Simulation summary

| formula | system | theory | remark | result |
|---|---|---|---|---|
| Ga vacancy near the interface of amorphous SiO2 on amorphous InGaZnO4 (model 2) | distance from interface 1 into the amorphous InGaZnO4: 2.4 Å | HSE | one site in one model; a metastable level; the glass itself may hold the carrier; the defect moves or rebonds away from this site; includes a wider rearrangement of the stack; the carrier is trapped on other atoms nearby; this method missed its lab check | defect level (-1/-2) above EV of a-InGaZnO4 2.22 eV |
| O vacancy in the vicinity of the a-InGaZnO4/a-Al2O3 interface | distance from interface 1 into the amorphous Al2O3: 1.2 Å | HISS | one site in one model; one charge is only metastable; the defect moves or rebonds away from this site; includes a wider rearrangement of the stack; a lower structure may be missing; the same calculation in HSE06 missed its lab check | defect level (+2/+1) above EV of a-InGaZnO4 5.31 eV; defect level (+2/0) above EV of a-InGaZnO4 4.13 eV |